Simulation summary

TiPd6Tl (P4/mmm, tetragonal); r2SCAN meta-GGA; interband ε2 (0.5 eV) 28; interband ε2 (0.75 eV) 31; interband ε2 (1 eV) 39; interband ε2 (1.25 eV) 46; interband ε2 (1.5 eV) 40; interband ε2 (2 eV) 41
CrF2 (P21/c); r2SCAN+U; elastic constant (C46) -9.6 GPa
Sr3MgSn3 (C2/m, monoclinic), 119Sn Mössbauer parameters; r2SCAN meta-GGA; mean isomer shift against CaSnO3 or SnO2 1.93 mm/s
Sr2B2O5 (P21/c, monoclinic); r2SCAN meta-GGA; electrons per atom (filled shells, B 2p) 1.1; band centre from the valence band top (filled shells, B 2p) -4.07 eV; electrons per atom (filled shells, O 2p) 5.1; band centre from the valence band top (filled shells, O 2p) -2.33 eV
ZnCrF5 (C2/c, monoclinic); r2SCAN+U; nearest neighbours (Cr–F) 1.89 Å; nearest neighbours (Zn–F) 1.91 Å
Mg2Ga2Te5 (P-3m1, trigonal); r2SCAN+rVV10; bulk over shear modulus 1.78; longitudinal sound speed 3.32 km/s; transverse sound speed 1.88 km/s; mean sound speed 2.09 km/s; Debye temperature 201 K; minimum lattice thermal conductivity 0.41 W/(m K)
SrSc(BO3)2 (R-3); r2SCAN meta-GGA; mean Bader charge (Sr) 1.70 e; mean Bader charge (Sc) 2.18 e; mean Bader charge (B) 2.42 e; mean Bader charge (O) -1.45 e
Zr3Ir2CuGa2Al (Amm2, orthorhombic); r2SCAN meta-GGA; shear modulus 76.7 GPa; Young's modulus 199 GPa; Poisson ratio 0.30; density 9.68 g/cm³; hydrostatic bulk modulus 162 GPa; universal anisotropy index 0.63
Sc2InSe (P63/mmc, hexagonal); r2SCAN meta-GGA; nearest neighbours (Sc–Se) 2.67 Å; nearest neighbours (Sc–In) 3.06 Å
Li2PtP2 (P4/mbm, tetragonal); r2SCAN meta-GGA; calculated band gap with spin-orbit coupling 0.00 eV
Y2Zn12Ga5 (R-3m, rhombohedral); r2SCAN meta-GGA; reflectance (450 nm) 72 %; reflectance (550 nm) 67 %; reflectance (633 nm) 68 %; reflectance (650 nm) 68 %
La4RhSi3 (Pmm2); r2SCAN meta-GGA; magnetisation 0.062 T; spin polarisation at Fermi level 6 %